ZrTa$_3$C$_4$ (zirconium tantalum carbide) (space group C2/m, No. 12), H interstitial (H$_{\mathrm{i}}$) | r²SCAN | binding energy E$_b$ of one inserted H atom: -1.77 eV | relaxation volume of one H interstitial: 3.1 Å^3 | change in total magnetization of the cell upon insertion of one H atom: 0.00 μ_B
LuCu4Be (space group R3m), interstitial H | r²SCAN | binding energy E$_b$ of one inserted H atom: 0.01 eV | relaxation volume of one H interstitial: 2.3 Å^3 | change in total magnetization of the cell upon insertion of one H atom: 0.00 μ_B
Pd2B (space group Pnnm), interstitial H | r²SCAN | binding energy E$_b$ of one inserted H atom: -0.62 eV | relaxation volume of one H interstitial: 3.0 Å^3 | change in total magnetization of the cell upon insertion of one H atom: 0.00 μ_B
calcite-type AlBO$_3$, H interstitial (H$_{\mathrm{i}}$) | r²SCAN | binding energy E$_b$ of one inserted H atom: -3.43 eV | relaxation volume of one H interstitial: 3.0 Å^3 | change in total magnetization of the cell upon insertion of one H atom: 1 μ_B
TbNi2B6 (space group Immm), H interstitial defect (H_i) | PBEsol (remark: 4f moments left out) | binding energy E$_b$ of one inserted H atom: -1.04 eV | relaxation volume of one H interstitial: 2.6 Å^3 | change in total magnetization of the cell upon insertion of one H atom: 0.00 μ_B
AcThNi4 (space group P4/nmm), interstitial H | r²SCAN | binding energy E$_b$ of one inserted H atom: 0.97 eV | relaxation volume of one H interstitial: 6.0 Å^3 | change in total magnetization of the cell upon insertion of one H atom: 0.00 μ_B
Sr-Nd-Th-Al compound SrNdThAl$_6$ (space group P6mm, No. 183), H interstitial (H$_{\mathrm{i}}$) | r²SCAN (remark: 4f moments left out) | binding energy E$_b$ of one inserted H atom: 0.39 eV | relaxation volume of one H interstitial: -1.5 Å^3 | change in total magnetization of the cell upon insertion of one H atom: 0.00 μ_B
rocksalt ZrC (space group Fm-3m, No. 225), H interstitial (H$_{\mathrm{i}}$) | r²SCAN | binding energy E$_b$ of one inserted H atom: -0.65 eV | relaxation volume of one H interstitial: 2.6 Å^3 | change in total magnetization of the cell upon insertion of one H atom: 0.00 μ_B